Simulation summary

InGaS2, Ge substituting for Ga in a sheet, 11.1% Ge
functional: HSE06
remark: doubtful
E_vac − E_CBM: 4.81 eV

CsAg3S2(100) slab (#12), slab thickness = 7.3 Å
functional: PBE+D4
E_vac − E_CBM: 3.09 eV